r2SCAN run on tetragonal Mo2N (I41/amd) finished: magnetic moment per atom = 0.0 Bohr magnetons per atom